First-principles data

| Crystal | Space group | System | Theory | Remark | Result |
|---|---|---|---|---|---|
| the reaction HCOOH* → COOH* + H* on Ir(111) precovered with 11.6 F per nm² | - | 1.03 nm² cell | r²SCAN+rVV10//rev-vdW-DF2 | the same calculation in rev-vdW-DF2 missed its lab check on clean surfaces' barriers; any barrier to entering the layer is left out | energy of the activated complex relative to the reactant in the gas phase -1.23 eV |
| dissociation of [Zn(C3H4N2)(H2O)5]²⁺ into [Zn(C3H4N2)(OH)(H2O)3]⁺, H2O and H⁺ in water | - | ligand, in any protonation state: imidazole | ωB97M-V/SMD//B3LYP-D4 with no outer waters and a literature proton hydration energy | this method missed its lab check; the method's mean absolute error on like measurements is 4.1 log units | −log₁₀ Ka (T = 25 °C) 6.1; standard Gibbs free energy change for the reaction at 25 °C 34.7 kJ mol⁻¹ |
| ZnS | P6_3mc | shear displacement of 1/3[-12-10] across the (10-10) slip plane, cut between adjacent atomic planes with a spacing of 2.20 Å | HSE06 on r²SCAN geometries | not checked against measurements | unstable stacking fault energy γ_usf with in-plane relaxation also allowed 758 mJ/m² |
| aqueous complexation of [Hf(OH)2(H2O)6]²⁺ by HF yielding [HfF(OH)(H2O)5]²⁺ + 2 H2O | - | - | PBE0-D3(BJ)/SMD//B3LYP-D4 with no outer waters | not checked against measurements, and ωB97M-V/SMD's mean absolute error on binding constants is 8.1 log units | decimal logarithm of the equilibrium constant K at 25 °C 13.1 |
| silicon (100) surface, initially bare with p(2×2) buckled dimers, after adsorption of 0.8 × 10¹⁴ HBr molecules/cm² | - | 1.18 nm^2 surface supercell | r²SCAN+rVV10 | - | mean net atomic charge (Bader) of added H with 1 Si neighbours -0.66 e; mean H-Si bond length for added H bonded to 1 Si 1.490 Å |
| C2H4 adsorbed on the bare (110) facet of Mo | - | not dissociated, surface concentration 0.89E14 cm-2 | rev-vdW-DF2 | the same calculation in r2SCAN+rVV10 missed its lab check; at best metastable, as a reacted form is lower in r2SCAN+rVV10 | binding energy to the surface (negative if bound) -1.80 eV |
| Ge-Si bond-breaking step in wet etching of SiGe (modeled by the GeH3-SiH3 cluster) by liquid water | - | pure water, 3 explicit water molecules added, direct reaction, no adduct formed | r²SCAN-D4/SMD//B3LYP-D4 | this method missed its lab check | Gibbs free energy of the reactant complex relative to the separated reactants at 25 °C 21.5 kJ mol⁻¹; TS1 Gibbs energy minus the sum of the isolated reactant Gibbs energies (Ge-O formation, Ge-Si scission, T = 25 °C) 195.5 kJ mol⁻¹; G(intermediate) − G(separated reactants) at 25 °C (bond broken, new group on the center) 172.5 kJ mol⁻¹; Gibbs free energy of the product complex relative to the separated reactants at 25 °C 19.3 kJ mol⁻¹ |
| gas-phase electron-impact dissociative ionization IrOCl3 + e⁻ → O⁺ + IrCl3 + 2e⁻ | - | - | ωB97M-V//ωB97X-D3(BJ) | not checked against measurements | 0 K thermochemical limit for the reaction 17.44 eV |
| Σ13 (111) twist grain boundary in fcc Al | - | - | GGA-PBEsol | the same calculation in r2SCAN missed its lab check | grain boundary energy per unit area 0.246 J m-2 |
| unsupported ultrathin film of rutile-phase TiO2 (P42/mnm) consisting of 10 cation planes parallel to (001) | - | 1:1 replacement of oxygen by NH, 4 per side in a 84 Å² (2×2) cell | one-shot HSE06 on r²SCAN+rVV10 orbitals and geometries | not checked against measurements; sensitive to the arrangement of H; one-shot gaps come out too wide in this compound; the k-mesh can miss a band edge | depth of the bulk conduction band minimum below the mean vacuum level of the two faces 2.50 eV |
| amorphous mixed oxide of indium, gallium and zinc in the atomic proportions 3:1:1 | - | O atom (bonded to 3 In and 1 Zn; 3.16 Å from the defect) at an O vacancy (charge +2; the missing O was bonded to 2 In and 1 Zn; nearest metals In at 2.6 Å, In at 2.6 Å, Zn at 2.9 Å, Ga at 3.1 Å and In at 3.5 Å) | r²SCAN | such values missed their lab check; a learned potential made the glass; includes a lasting rearrangement of the glass | ¹⁷O NMR quadrupolar coupling parameter C_Q 1.40 MHz; quadrupole asymmetry parameter η 0.43 |
| HCHO* dissociation to HCO* + H* on the (110) face of the γ phase of TiAl, Al-terminated | - | - | r²SCAN+rVV10//rev-vdW-DF2 | not checked against measurements; the slab's lower magnetic state isn't used | ΔrE for separately adsorbed species -0.01 eV |
| low quartz (SiO2) | - | interstitial Pt atom (Pt_i), total spin moment of 1 μB in the -1 charge state and 0 μB in the -2 charge state, with a metastable structure in the -2 charge state | r²SCAN + one-dimensional multiphonon theory with HSE06 coupling | one charge is never the lowest (negative U); the repulsion is overstated; such values missed their lab check badly, and real capture can be far faster | electron trapping cross-section at room temperature, direct multiphonon mechanism, trap charge -1 before capture 1e-18 cm² |
| surface reaction [Cu(P(CH3)3)(acac)]_ad → [Cu(acac)]_ad + [P(CH3)3]_ad on the (111) facet of Cu | - | acac: acetylacetonate | RPBE//rev-vdW-DF2 | - | energy of the activated complex relative to the reactant in the gas phase 0.87 eV |
| B2 PdCu | Pm-3m | r2SCAN lattice parameters and atomic positions | r²SCAN + spin-orbit coupling | - | resistivity–mean free path product, constant-λ approximation 10.1 ×10⁻¹⁶ Ω m² |
| corundum (Al2O3) | - | substitutional P on the Al site (P_Al), net magnetization 0 μB (q = -2), 1 μB (q = -3) | DD-r²SCAN | a lower electronic state was found; one charge is never the lowest (negative U); such values missed their lab check | Franck–Condon relaxation energy in charge state -2 after a vertical transition from charge state -3 2.22 eV; Huang–Rhys factor in charge state -2, starting from the geometry of charge state -3 45; effective phonon energy ħΩ in charge state -2, along the -2/-3 configuration coordinate 44 meV; Franck–Condon relaxation energy in charge state -3 after a vertical transition from charge state -2 2.61 eV; Huang–Rhys factor in charge state -3, starting from the geometry of charge state -2 52; effective phonon energy ħΩ in charge state -3, along the -2/-3 configuration coordinate 46 meV |